HfO2 in the polar orthorhombic Pca2_1 structure with Sr replacing 3.12% of the cations and O vacancies on 1.56% (compensating) and 3.12% (uncompensated) of the O sites, stress-free, one quasi-random Hf31SrO61 cell | r²SCAN+rVV10 | V per cation: 33.21 Å^3 | mean anion polar displacement (fluorite reference): 0.284 angstrom
amorphous Ga-Zn oxide (Ga:Zn = 2:1), O atom (bonded to 2 Ga and 1 Zn at 1.84 to 1.96 Å), defect-free, quenched sample 7 | HSE06 on r²SCAN geometries (remark: such values missed their lab check; a learned potential made the glass; the sign means little, as η is near 1) | electric quadrupole coupling constant C_Q of the O-17 nucleus: 3.16 MHz
an O vacancy near the interface of orthorhombic Hf0.5Zr0.5O2(100) on amorphous Al2O3, 1.3 Å into the amorphous Al2O3 from interface 1, at a site bonded to 3 Al | r2SCAN (remark: one site in one model; includes a wider rearrangement of the stack; not converged with the cell's size; a lower structure may be missing; the same calculation in HSE06 missed its lab check) | effective electron correlation energy, U_eff, of the defect in charge state +1: -0.70 eV
Cl occupying the oxygen site in a-InGaZnO4 cooled from the melt at 270 K/ps, mean over sites | HSE06 (relaxed in HSE06) (remark: a learned potential made the glass; not checked against measurements) | Fermi level, counted upwards from the conduction band minimum, at which the ion takes two electrons and parts into a neutral O vacancy and a distant ion (charge +1): 0.38 eV
indium gallium oxide (amorphous, 1 In per 5 Ga), O atom (bonded to 1 In and 2 Ga; 3.06 Å from the defect) at interstitial H (charge -1; as H on metal; nearest metals Ga at 1.5 Å, Ga at 2.7 Å, Ga at 2.9 Å, In at 3.2 Å and Ga at 3.3 Å) | r2SCAN (remark: not checked against measurements; a learned potential made the glass; usually not the lowest form at this charge; includes a lasting rearrangement of the glass; without the cell's charged background, about 0.2 eV higher per unit of positive charge; with the core hole its sign may differ) | initial-state O 1s core-level binding energy shift relative to the O average in the defect-free film: 0.23 eV | initial-state O 1s core-level binding energy shift relative to the same atom in the defect-free structure: 0.41 eV
AlN (aluminum nitride), H(i)-Ti(Al) associate, charge -1, spin 1/2, about Cs symmetry, nucleus: Al with 4 N at 1.83 to 1.91 Å, 3.17 Å from the atom with the most spin, mean of 2 alike | PBEsol on HSE06 geometries | Voronoi spin population of the atom: 0.008 electrons
step HfI4* + SiH3* → HfI3* + SiH3I* on the Si-terminated (210) facet of HfSi (axes b < c < a) | r²SCAN+rVV10//rev-vdW-DF2 (remark: this method puts whole depositions too far uphill) | reaction energy at infinite separation of the adsorbed species: 0.26 eV
ZnO (zinc oxide), V(Zn)-In(Zn) associate, net spin 2 μB at charge +1 and 1 μB at charge 0 | HISS + one-dimensional multiphonon theory with HSE06 coupling (remark: from an extrapolated curve; other routes probably dominate; such values missed their lab check badly, and real capture can be far faster) | direct MPE electron capture cross section at room temperature (initial charge +1): 3e-20 cm²
initially clean Mo(110) surface with Cl at a coverage of 4.8 × 10¹⁴ cm⁻², recoil ejection of Cl from the surface, kick along the outward normal to the Cl atom, which has 3 Cl-Mo bonds to the surface and lies 0.01 Å below the highest atom, 0.84 nm² cell at 0 K | r²SCAN+rVV10 on r²SCAN geometries (remark: the same calculation in r2SCAN missed its lab check on differences between elements' cohesive energies) | energy cost of removing a neutral chlorine atom with all atomic positions fixed: 4.68 eV
fluorinated (-111) surface of monoclinic HfO2 with 18.3 fluorine atoms per square nanometer, one impact of a neutral 25 eV He atom, incident along the normal, on a line that passes 1.14 Å from F 1.0 Å above the top and 1.30 Å from Hf 0.5 Å below the top, slab at 0 K, depths below the host's highest atom, negative above it | r²SCAN molecular dynamics (remark: the slab is thin for this impact; one trajectory, not a mean) | projectile depth after 312.8 fs: 5.45 angstrom
SiHMe3 adsorbed on fluorinated rutile TiO2(110), with 5.2 terminal F and 5.2 bridging F per nm², coverage 0.87 per nm², intact | ωB97M-V//r²SCAN+rVV10 (remark: not checked against measurements; depends on the slab's thickness; the surface is metastable, as it has a lower form; at best metastable, as a reacted form is lower in r2SCAN+rVV10) | adsorption energy E_ads (negative = exothermic): -0.36 eV
Al-doped GaAs (F-43m, 3.4×10²⁰ cm⁻³, 1.56% of Ga sites substituted), periodic array of neutral dopants, at the undoped r2SCAN lattice, no spin-orbit coupling | LAK on r²SCAN geometries (remark: not checked against measurements) | ratio of free-carrier concentration in the host bands to dopant concentration: 0.00
InP (indium phosphide), In(P) center, charge +2, spin 1, about C3v symmetry | PBEsol on HSE06 geometries (remark: the ground state is unsure) | net spin magnetization summed over all In sites: 1.23 electrons | net spin magnetization summed over all P sites: 0.77 electrons
α-cristobalite SiO2(101) slab bearing 4.9 single silanols (≡Si-OH) per square nanometer of surface, band of the C-C stretch of CH3 bonded to C (mixed with the N-C stretch of CH2 bonded to C and N; rock of CH3 bonded to C; the lower in wavenumber of 2 such; one mode per cell) at the reacting site before the step O-Hf(NEtMe)(OH)2* + H2O → O-Hf(OH)3* + HNEtMe (earlier: Hf(NEtMe)4 binds at O-H and loses NEtMe as HNEtMe, then H2O replaces the grafted group's NEtMe with OH, releasing HNEtMe (twice)), 1.6 nm² cell | r²SCAN+rVV10 (remark: such values missed their lab check in r2SCAN+rVV10) | harmonic vibrational frequency: 905 1/cm | harmonic wavenumber with deuterium substituted for hydrogen: 743 1/cm
reaction SiH2I2* → SiHI2* + H* on Si-terminated Mo3Si(110) precovered with 3.7 N(CH3)2 per nm², 1.35 nm² cell | harmonic transition-state theory on optB88-vdW//rev-vdW-DF2 (remark: the same calculation in rev-vdW-DF2 missed its lab check on clean surfaces' barriers; the layer rearranges into a higher form than its reference, and a lower one may exist; the search may have missed a lower arrangement of the layer; any barrier to entering the layer is left out) | log10 of the reactive sticking coefficient at 300 °C, neglecting site blocking by the layer: 0.0
HfSiO4 glass, reaction Hf-O + CH3OH → Hf-OCH3 + H-O of one molecule with one Hf-O bond, at one 2 Å bond picked for a low transition state, with the attacked Hf bonded to 6 O, and the leaving O to 1 Si and 1 Hf at an angle of 164° to the bond, with the molecule beside it, before it reacts | r²SCAN+rVV10 (remark: a learned potential made the glass; other bonds change too) | atoms-in-molecules (AIM) charge on the Hf undergoing attack: 2.66 e | leaving O Bader charge: -1.49 e | atoms-in-molecules (AIM) net charge of the molecule's oxygen: -1.26 e | partial charge (Bader) on the transferred H: 0.68 e